DFT results

MoBr(ads) + H(ads) → Mo(ads) + HBr(ads) on Si-terminated Mo<sub>5</sub>Si<sub>3</sub>(110)
functional: harmonic transition-state theory on r2SCAN+rVV10//rev-vdW-DF2
remark: the same calculation in rev-vdW-DF2 missed its lab check on barriers; the saddle is mainly another motion than the bond's breaking
lg(k<sub>f</sub>/s⁻¹) at 200 °C, site-normalised, unit coverages: -15.0
lg(k<sub>f</sub>/s⁻¹) at 300 °C, site-normalised, unit coverages: -9.8
lg(k<sub>f</sub>/s⁻¹) at 400 °C, site-normalised, unit coverages: -6.1
base-10 logarithm of the per-site reverse rate constant in s⁻¹ at 300 °C and unit coverages: 12.6

amorphous InGaZnO_x (In/Ga/Zn molar ratio 2/1/1), In atom (bonded to 5 O at 2.06 to 2.19 Å), non-defective cell, melt-quench realization 5
functional: HSE06 on r2SCAN geometries
remark: such values missed their lab check, which had only other elements; a learned potential made the glass
¹¹⁵In quadrupolar coupling constant C_Q: 307 MHz

RhAl (Pm-3m), free-standing 3.01 nm thick (111) film, 35 atomic layers, both faces Al-terminated
functional: RPBE on rescaled r2SCAN geometries
density of states at the Fermi level: 0.252 states/(eV atom)

Ir(111) (clean surface), Cl atom (in Cl2Si; bonded to Si, and to Ir of the surface) of reacted Si2Cl6 (split into Cl2Si (on Ir), Cl3Si (on Ir) and Cl (on Ir)), θ = 0.98 nm⁻²
functional: r2SCAN on r2SCAN+rVV10 geometries
remark: other products may be lower
initial-state Bader charge of Cl (no core hole): -0.63 e
net Bader charge of the core-ionized chlorine atom, core-hole charge included: -0.07 e
number of electrons gained by the adsorbate on core-hole formation from Bader analysis, which overestimates the charge transfer: 0.82